ZnInPTe [R3m]
functional: BLYP
remark: without LO-TO splitting
highest zone-center phonon frequency: 289 cm⁻¹

HfNbSe3Te [P3m1]
functional: rVV10
remark: without LO-TO splitting
highest zone-center phonon frequency: 253 cm⁻¹

In7P2As3Sb2 [Cm]
functional: PET-OMat-S (machine-learned potential)
remark: without LO-TO splitting
highest zone-center phonon frequency: 294 cm⁻¹

V6PdSn [P3]
functional: PET-OMAD-S (machine-learned potential)
remark: without LO-TO splitting
highest zone-center phonon frequency: 273 cm⁻¹

ZrNbSe2Te2 [P-3m1]
functional: rev-vdW-DF2
remark: without LO-TO splitting
highest zone-center phonon frequency: 270 cm⁻¹

InGaMgO4 [R3m]
functional: DFT-PBEsol
remark: without LO-TO splitting
highest zone-center phonon frequency: 646 cm⁻¹

Ca6HfS8 [Fm-3m]
functional: DFT-PBEsol
remark: without LO-TO splitting
highest zone-center phonon frequency: 304 cm⁻¹

Sr2PtAuIn12 [I4/mmm]
functional: DFT-PBEsol
remark: without LO-TO splitting
highest zone-center phonon frequency: 192 cm⁻¹

GdSnO [P4/nmm]
functional: MACE-MPA-0 (machine-learned potential)
remark: without LO-TO splitting
highest zone-center phonon frequency: 445 cm⁻¹

RuCo4Cu3 [Pmmm]
functional: MACE-MPA-0 (machine-learned potential)
remark: without LO-TO splitting
highest zone-center phonon frequency: 239 cm⁻¹

C6H6In2F2O4 [P-1]
functional: r2SCAN+D4
remark: without LO-TO splitting
highest zone-center phonon frequency: 3525 cm⁻¹

FeIrSe3 [Cmc21]
functional: SevenNet-l3i5 (machine-learned potential)
remark: without LO-TO splitting
highest zone-center phonon frequency: 282 cm⁻¹